clean (111) surface of Cu, reaction H2O → OH* + H* (dissociative adsorption), slab model with a 0.88 nm² lateral cell
functional: transition-state theory on rev-vdW-DF2//r2SCAN+rVV10
remark: r2SCAN+rVV10 missed its lab check on barriers
log10 of the rate constant in s⁻¹ from the adsorbed state at 300 °C: 3.3
log10 of the rate constant in s⁻¹ from the adsorbed state at 400 °C: 4.7

the reaction CH3CH2I* → CH3CHI* + H* on Ir(111) precovered with 1.9 (Cp) per nm², 1.61 nm² cell
functional: optB88-vdW//rev-vdW-DF2
remark: the same calculation in rev-vdW-DF2 missed its lab check on clean surfaces' barriers; the layer has a lower arrangement that the search missed; the clean surface's cell may differ in width; further bonds break past the saddle
change in transition-state energy from the clean surface, with both energies relative to the gas: 0.42 eV

a-Ga-Zn-O (cation ratio Ga:Zn = 2:1), O atom (neighbours Ga at 1.81 Å (which has 4 O), Ga at 1.85 Å (3 O), Zn at 1.99 Å (4 O); 3.6 Å from the defect) at an O vacancy holding one H (charge 0; as H on metal; the missing O was bonded to 2 Ga and 1 Zn; nearest metals Ga at 1.7 Å, Ga at 1.9 Å, Zn at 2.0 Å, Zn at 3.1 Å and Ga at 3.3 Å)
functional: HSE06 on r2SCAN geometries
remark: a learned potential made the glass; it may ionize in a larger cell; this form is never the stable one in HSE06
N_s↑ − N_s↓ in the atom's PAW sphere: 0.012 electrons
p-projected spin density integrated over the atomic PAW sphere: 0.036 electrons

bare zinc-blende ZnS(110), C atom (bonded to H, N and C; one of 2 alike) of intact adsorbed pyridine, surface coverage 0.82 nm⁻²
functional: PBEsol ΔSCF on r2SCAN+rVV10 geometries
remark: its lab check passed, but had no case like this; less sure, as electrons probably drifted into a level that the hole pulls down
C 1s core-level binding energy (CLBE, from the surface's pre-adsorption vacuum level, aligned to one measured peak): 291.49 eV